Computed values

LDA run on Ca2MgS3 in P-3m1, (11-20) face, 9.7 Å slab finished: IP = 4.58 eV
HSE06 run on MgCdZn2Se4 in Cm, (010) surface, 10.3 Å film finished: calculated minimum vertical band gap = 2.755 eV
optB88-vdW run on La2InGa in P4/mmm, (110) surface, 5.4 Å film (remark: doubtful) finished: D(E) averaged from about 0.2 eV below to about 0.2 eV above EF = 0.824 states/eV per atom
r2SCAN+rVV10 run on SnGeSb4Te8 in C2/m, 2D form, 1-layer finished: directionally averaged hole effective mass (harmonic mean) = 0.377 mₑ
HSE06 run on MgBeZn2Te4 in P3m1, (11-20) face, 8.5 Å slab finished: surface energy γ = 0.22 J/m2
r²SCAN run on Hf3AlC2 MAX phase in P63/mmc finished: D(E) averaged from about 0.4 eV below to about 0.4 eV above EF = 0.229 states/eV per atom
PBEsol run on Mg2RhBiO6 in R3, neutral Mg vacancy (V_Mg) (site 2 of 2), 40-atom host supercell, chemical potentials taken from the elemental phases finished: formation energy E_f = 6.38 eV
r²SCAN run on SrHfPd2 in P4/mmm, neutral Pd vacancy (V_Pd), supercell size: 32 atoms finished: average outward breathing displacement of the defect's nearest neighbours = -0.039 Å, greatest distance moved by any host atom = 0.178 Å